At the r2SCAN+rVV10 level, Cu₂GaAlTe₄ (I-4, #82) (remark: no self-trapped carrier was found) shows a hole self-trapping energy of 0.00 eV.
According to r2SCAN, elpasolite cesium sodium yttrium fluoride has a hole self-trapping energy of 1.714 eV and a hole polaron level depth (ε_pol − E_VBM) of 4.59 eV.
According to r2SCAN+rVV10, ZnTe (F-43m) (remark: no self-trapped carrier was found) has a hole self-trapping energy of 0.00 eV.
According to r2SCAN, Ti₂SnO₆ (P4₂/mnm, #136) has a hole self-trapping energy of 0.19 eV and a hole polaron level depth (ε_pol − E_VBM) of 1.19 eV.
According to r2SCAN, Ca₂BiO₂(AsO₄) (Cmc2₁, #36) has a hole self-trapping energy of 0.53 eV and a hole polaron level depth (ε_pol − E_VBM) of 1.24 eV.
At the r2SCAN level, Hf₃SnO₈ (P1, #1) shows a hole self-trapping energy of 0.62 eV and a hole polaron level depth (ε_pol − E_VBM) of 1.73 eV.
At the r2SCAN level, YSc₃O₆ (Ia-3, #206) shows a hole self-trapping energy of 0.50 eV, a hole polaron level depth (ε_pol − E_VBM) of 1.61 eV and a depth of the self-trapped hole level on O of 1.61 eV.
According to r2SCAN, alpha-copper(I) gallium oxide (remark: no self-trapped carrier was found) has a hole self-trapping energy of 0.00 eV.
At the r2SCAN level, YSbSe₃ (Pnma, #62) (remark: no self-trapped carrier was found) shows a hole self-trapping energy of 0.00 eV.